- rhombohedral BiInSb$_2$Se$_6$ [R3m], P = 2 GPa: HSE03 (remark: doubtful: the step to a band edge, which was taken from another method's bands, may not hold here) theoretical E$_g$^dir 0.240 eV
- monoclinic Sc$_4$InYN$_6$ [Cm]: GGA-PBEsol directional harmonic mean hole mass ⟨1/m$_h$*⟩⁻¹ 0.476 m₀